First-principles data

compound & space group & functional & compressional wave velocity v_p [km s⁻¹] & v_T [km s⁻¹] & Debye temperature (Θ_D) [K] & measured \\
\hline
cerium cobalt boride CeCo3B2 & P6/mmm, No. 191 & RPBE & 6.44 & 3.63 & 535 & Debye temperature 278 K (calorimetric, specific heat) \\
fluorite-type lutetium dihydride & - & optB86b-vdW & 4.32 & 2.54 & 381 & Debye temperature 361 K \\
nickel & - & vdW-DF3-opt2 & 6.12 & 3.30 & 493 & longitudinal speed of sound 5814 m/s, or 5.814 km/s (polycrystal, hard), transverse speed of sound 3 km/s (isotropic), Debye temperature 390 K (bulk value) \\
Sm-Pd-Al compound SmPd2Al3 & P6/mmm, No. 191 & optB88-vdW & 5.28 & 2.91 & 368 & - \\